{"compound": "Mg2LiInSe4", "space_group": "Cm", "method": "GGA-PBEsol", "remark": "doubtful", "static relative permittivity": 9}
{"compound": "rocksaline MgMoN2", "system": "ε_biax = +3% in the (10-10) plane", "method": "r²SCAN", "strain energy per atom [meV per atom]": 29.88, "average in-plane normal stress (+ tensile, − compressive) [GPa]": 15.65}
{"compound": "ScMg6Y", "space_group": "P4/mmm", "method": "GGA-PBEsol", "atomic volume [A^3/atom]": 24}
{"compound": "CsSnTe2S", "space_group": "P1", "method": "DFT-LDA", "heat of formation [eV atom⁻¹]": -0.6}
{"compound": "CdHg2Zn2Se5", "space_group": "R3m", "system": "fixed CdHg2Zn2S5 cell", "method": "r²SCAN", "avg. NN distance r_NN [angstrom]": 2.436, "average distance from the Se site to its 4 nearest neighbors [angstrom]": 2.476}
{"compound": "CsAgS", "space_group": "P-6m2", "method": "GGA-PBEsol", "remark": "without LO-TO splitting", "highest-frequency Γ mode without LO–TO splitting [cm-1]": 205}
{"compound": "Pb5SnS5Te", "space_group": "P3m1", "method": "GGA-PBEsol", "density of electronic states g(E) within roughly 0.4 eV on either side of the Fermi level [states/eV per atom]": 0.088}
{"compound": "ordered WS1.5Te0.5", "space_group": "P3m1", "system": "-2% strain applied along the [11-20] axis", "method": "r2SCAN+D3(BJ)", "atomic volume [A^3/atom]": 19}
{"compound": "Cr2Mn3Al", "space_group": "P4/mmm", "system": "ε_biax = +3% in the (001) plane", "method": "HSEsol", "remark": "without LO-TO splitting", "highest-frequency Γ mode without LO–TO splitting [cm-1]": 439}
{"compound": "CuO", "space_group": "P3221", "method": "HSE06+D3(BJ)", "calculated electronic band gap [eV]": 0.0}
{"compound": "ScTlGeBr6", "space_group": "P312", "method": "HSE06+BSE", "binding energy of the first direct exciton [eV]": 0.848, "excitation energy of the lowest-lying bright excitonic state [eV]": 2.867, "n(589 nm) with excitonic effects": 2.447}
{"compound": "Al6As5Sb", "space_group": "P-4m2", "system": "at p = 2 GPa", "method": "HSE", "calculated electronic band gap [eV]": 1.7}
{"compound": "Cs2BaMnBr6", "space_group": "P-3m1", "system": "on the lattice of Cs2SrMnBr6", "method": "HSE", "net spin moment [μ_B/atom]": 0.5}
{"compound": "Al2Te5", "space_group": "Cmc21", "system": "ε_biax = +2% in the (001) plane", "method": "HSE06+D3", "calculated direct band gap [eV]": 1.747, "strain energy per atom [meV per atom]": 3.725, "average in-plane normal stress (+ tensile, − compressive) [GPa]": 0.899}
{"compound": "MgZn7SSe7", "space_group": "P3m1", "method": "PET-MAD-S 1.6 (machine-learned potential)", "atomic volume [A^3/atom]": 23}
{"compound": "Sr2SeH2", "space_group": "I4/mmm", "method": "LMBJ", "calculated direct band gap [eV]": 3.357}
{"compound": "Zr3WSSe7", "space_group": "Pm", "method": "r²SCAN", "density of electronic states g(E) within roughly 0.4 eV on either side of the Fermi level [states/eV per atom]": 0.356}
{"compound": "ZrTi2TaN4", "space_group": "R3m", "method": "PET-OMAD-S (machine-learned potential)", "atomic volume [A^3/atom]": 10}
{"compound": "Ba2Sr2ZnCd", "space_group": "Amm2", "method": "r²SCAN", "ρ [g/cm3]": 4.114, "avg. NN distance r_NN [angstrom]": 3.471, "lattice parameter a [angstrom]": 5.835, "unit-cell edge length b [angstrom]": 5.824, "c-axis lattice parameter [angstrom]": 14.91, "mean interatomic distance between barium and its 9 nearest neighbouring atoms [angstrom]": 3.833}
{"compound": "Li2CdGeS2Se2", "space_group": "C2", "method": "r²SCAN", "static relative permittivity": 8}
{"compound": "Zr2N2Te", "space_group": "P63/mmc", "system": "-2% biaxial strain in the (0001) plane", "method": "rev-vdW-DF2", "density of electronic states g(E) within roughly 0.2 eV on either side of the Fermi level [states/eV per atom]": 0.122}
{"compound": "CrB-type YGe", "system": "ε_biax = -1.6% in the (001) plane", "method": "HSE", "atomic volume [A^3/atom]": 22}
{"compound": "AgHgSbO4", "space_group": "I-4", "method": "TM", "density of electronic states g(E) within roughly 0.2 eV on either side of the Fermi level [states/eV per atom]": 0.143}
{"compound": "AuSbSe2", "space_group": "R-3m", "method": "DFT-LDA", "density of electronic states g(E) within roughly 0.2 eV on either side of the Fermi level [states/eV per atom]": 0.329, "mean magnitude of the group velocity on the Fermi surface [10⁵ m/s]": 8.274}
{"compound": "BaIrAsO6", "space_group": "P312", "method": "DFT-LDA", "net spin moment [μ_B/atom]": 0.2}
{"compound": "Mn2GaGe", "space_group": "Fm-3m", "method": "revTPSS", "density of electronic states g(E) within roughly 0.2 eV on either side of the Fermi level [states/eV per atom]": 0.841, "mean magnitude of the group velocity on the Fermi surface [10⁵ m/s]": 3.215, "spin polarization near the Fermi level [%]": -71.41, "maximum atom-resolved spin moment [μ_B]": 1.371}
{"compound": "ZnTe (zinc telluride)", "space_group": "P6422", "system": "shear strain of +6.75% between the [0001] and [1-100] directions", "method": "HSE", "calculated electronic band gap [eV]": 1.2, "experiment": "unstrained ZnTe (F-43m): band gap 2.3 eV (300 K)"}
{"compound": "W2B (ditungsten boride)", "space_group": "I4/mcm", "method": "PET-OMat-S (machine-learned potential)", "remark": "without LO-TO splitting", "highest-frequency Γ mode without LO–TO splitting [cm-1]": 558}
{"compound": "KAg2", "space_group": "Imma", "method": "HISS", "remark": "without LO-TO splitting", "highest-frequency Γ mode without LO–TO splitting [cm-1]": 131}
{"compound": "BaLi4As2", "space_group": "R-3m", "method": "r²SCAN", "hole conductivity effective mass (directional harmonic mean) [m_e]": 0.429}
{"compound": "Y2Cu3Si", "space_group": "R-3m", "method": "PET-OMat-S (machine-learned potential)", "lowest optical phonon frequency at Γ (imaginary shown as negative) [cm-1]": 99.09}
{"compound": "ZnCd3O4", "space_group": "Pm-3m", "method": "r²SCAN", "ρ [g/cm3]": 7.851, "avg. NN distance r_NN [angstrom]": 2.311, "lattice parameter a [angstrom]": 4.621, "mean interatomic distance between zinc and its 6 nearest neighbouring atoms [angstrom]": 2.311, "mean interatomic distance between cadmium and its 6 nearest neighbouring atoms [angstrom]": 2.311}